DFT results

yttrium orthoaluminate [#62]; DFT (r2SCAN); O vacancy formation energy E_vac at the surface 6.51 eV
monoclinic nickel tungstate; r2SCAN+U; O vacancy formation energy E_vac at the surface 4.91 eV
Li4Mo3O8 [#5]; r2SCAN+U; O vacancy formation energy E_vac at the surface 4.28 eV
TiSnO4 [P-421m], element: O; DFT (r2SCAN); O vacancy formation energy E_vac at the surface 2.51 eV
Li2UO4 [Pnma]; DFT (r2SCAN); O vacancy formation energy E_vac at the surface 3.76 eV
YFeW2O8 [#2], element: O, face: (1 0 1); r2SCAN+U; O vacancy formation energy E_vac at the surface 4.15 eV
CaLaCrTiO6 [Pc]; DFT (r2SCAN); O vacancy formation energy E_vac at the surface 4.58 eV
LiMnSi2O6 [#15]; r2SCAN+U; O vacancy formation energy E_vac at the surface 2.25 eV
MgNb3O8 [Cm]; DFT (r2SCAN); O vacancy formation energy E_vac at the surface 4.98 eV
Ba2V3O9 [P21]; r2SCAN+U; O vacancy formation energy E_vac at the surface 3.72 eV
Hf3GeO8 [#121]; DFT (r2SCAN); O vacancy formation energy E_vac at the surface 3.46 eV
CaV4O8 [C2/m], element: O, u: V 3; r2SCAN+U with 3 eV on V; O vacancy formation energy E_vac at the surface 3.05 eV
Li2ZrTeO6 [R3], element: O, face: (1 1 0); DFT (r2SCAN); O vacancy formation energy E_vac at the surface 0.19 eV
V3O7 [C2/c]; r2SCAN+U; O vacancy formation energy E_vac at the surface 2.19 eV
potassium gadolinium molybdate [#2]; r2SCAN+U; O vacancy formation energy E_vac at the surface 3.66 eV
Y2VO5 [#15]; r2SCAN+U; O vacancy formation energy E_vac at the surface 4.74 eV